First-principles data

At the PBEsol level, KTlPb2Br6 [R3] shows a lowest optical phonon at the zone centre (negative if imaginary) of 31.17 cm⁻¹, a mean electronic relative permittivity of 4.617 and a long-wavelength refractive index (mean over directions) of 2.149. At the r²SCAN level, cubic WMnNiAl [F-43m] (shear strain of +3% between the [001] and [110] directions) shows a lowest optical phonon at the zone centre (negative if imaginary) of 176.6 cm⁻¹. According to PET-MAD-S 1.6 (machine-learned potential), orthorhombic Ti2WGe2Si4 [C222] has a lowest optical phonon at the zone centre (negative if imaginary) of 149.4 cm⁻¹. According to PBEsol, trigonal Y3Sb2Se [P-3m1] has a lowest optical phonon at the zone centre (negative if imaginary) of 86.50 cm⁻¹, a resistivity from phonons at 300 K (in the basal plane) of 26.03 μΩ cm, a resistivity from phonons at 300 K (along c) of 38.78 μΩ cm, an electron-phonon coupling constant λ of 0.268 and an electrons' mean free path at 300 K of 9.192 nm.